Computed values

At the r2SCAN+rVV10 level, CaAs2I8 (space group P-1, triclinic) shows a Bader volume averaged over Ca sites of 14.3 Å^3, a Bader volume averaged over As sites of 20.5 Å^3 and a Bader volume averaged over I sites of 46.7 Å^3.
At the r²SCAN level, Ca3Pt2Au (space group Cmmm) shows a plasma energy ħω_p of 5.10 eV, a square root of the mean-square Fermi velocity of 8.97 ×10⁵ m/s, a ρ0λ product of 18.0 ×10⁻¹⁶ Ω m², an ωp,min of 5.00 eV, a ħω_p (max) of 5.26 eV and an electrical resistivity times electron mean free path (ρ·λ) for transport along the best axis of 15.7 ×10⁻¹⁶ Ω m².
According to r2SCAN+rVV10, InRhSrBa (space group R3m, rhombohedral) has a mean atomic volume of 38.1 Å³/atom.
According to r²SCAN, NbTcO4 (space group I41md) has a mh (∥ ab) of 1.1 mₑ and a mh* (∥ c) of 1.8 mₑ.
According to r²SCAN, GaZnZrSc (space group F-43m, cubic) has a DOS(EF) of 0.33 per eV per atom.
At the r2SCAN+rVV10 level, Cs3CdCl5 (space group I4/mcm) shows an average Bader charge of Cs of 0.87 e, an average Bader charge of Cd of 1.13 e and an average Bader charge of Cl of -0.75 e.
According to r²SCAN, Sc5ON4 (space group Immm, orthorhombic) has a wavelength of the reflectance dip of 670 nm and a reflectivity at the bottom of the spectral dip of 2 %.
At the r²SCAN level, PdAs (space group Pnma) shows a L* of 84, a CIE 1976 a* coordinate of -1, a yellowness (b*) of 8 and a CIELAB chroma C* of 8.